Task: estimate the HSE06 result for AlMo<sub>5</sub> (space group #65).
Answer: heat of formation -0.1 eV per atom